Computed values

PBE predicts that Ga4P2AsSb [No. 160] has an a of 4.063 angstrom and a lattice constant c of 39.87 angstrom.